AlInN₆Sr₆ in P6̄
functional: DFT-PBEsol
volume: 19.5 Å^3/atom

Al₂N₄ScY in Pmm2
functional: DFT-PBEsol
remark: doubtful
average high-frequency dielectric constant: 8.332
isotropically averaged refractive index n(λ → ∞): 2.886

ordered Sn₀.₁Si₀.₉ in Cm, V_Si⁰ (site 6 of 9), 30-atom cell
functional: DFT-r2SCAN
remark: doubtful: the moment doesn't fit the electron count, so bands are partly filled on this k-mesh
cell spin magnetic moment: 0.667 Bohr magnetons
maximum site-projected spin moment: 0.087 Bohr magnetons

InN₅Sc₂Y₂ in I4/mmm, C_N (next to 1 In, 4 Sc and 1 Y), 10% C
functional: DFT-PBE
remark: doubtful: the moment doesn't fit the electron count, so bands are partly filled on this k-mesh
cell spin magnetic moment: 0.756 Bohr magnetons
maximum site-projected spin moment: 0.317 Bohr magnetons